Simulation summary

r2SCAN predicts that Pb3SSe2 in Immm has a unit-cell edge length a of 4.318 Å, a lattice parameter b of 6.117 Å, a cell length c of 12.96 Å, a ρ_calc of 7.870 g/cm3, a mean nearest-neighbor separation of 3.029 Å and a closest atom–atom distance of 2.998 Å. PBEsol predicts that the (0001) surface of hcp Cu in P63/mmc (16.6 Å film) has a surface energy γ of 1.60 J m-2. Experiment gives Cu (Fm-3m) a mean surface energy of 1.67 J/m² (solid-vapour, used for boundary data at 1065 C).